With LAK on r2SCAN geometries, we obtain for an O atom (bonded to 1 In, 1 Ga and 1 Zn; to 1 In, 1 Ga and 2 Zn without the defect; 2.64 Å from the defect) at an O vacancy (charge +2; the missing O was bonded to 2 Ga and 1 Zn; nearest metals Ga at 2.1 Å, Zn at 2.2 Å, Ga at 2.6 Å, Zn at 3.0 Å and In at 3.2 Å) in non-crystalline InGaZnO4 (remark: such values missed their lab check; a learned potential made the glass) a quadrupole coupling C_Q of ¹⁷O of 3.22 MHz.